First-principles data

| Crystal | Space group | Theory | Polycrystalline transverse sound velocity [km/s] | θ_D^el [K] |
|---|---|---|---|---|
| Ca6CuAu2Bi3 | Immm | PBEsol | 1.948 | 217.4 |